Computed values

With ωB97M-V//ωB97X-D3(BJ), we obtain for the homogeneous gas-phase silylation step CrO2Cl2 + Si2Cl6 → CrO2(SiCl3)Cl + SiCl4 (remark: not checked against measurements) a ΔH‡(298 K) relative to separated reactants on the singlet surface of 216.1 kJ mol⁻¹.